Simulation summary

r²SCAN+rVV10 gives the etch step H(g) → H (on the site's neighbour N), with none of the surface's bonds parted (the first reaction of H• near the Si-N back bond (to *NH) of (*N)2(*NH)SiF) on amorphous Si3N4 surface with 4.3 F/nm² and 4.3 NH/nm² (near the site: one N that starts bonded to H at 1.01, Si at 1.69 and Si at 1.71 Å, 1.16 nm² cell) (remark: one patch of a glass that a learned potential made; one site of one small amorphous model; the surface is metastable, as it has a lower form) a N-H distance at the transition state (a bond that the reaction forms) of 1.40 Å and a lower-bound value of the transition structure's imaginary frequency of 1617 1/cm.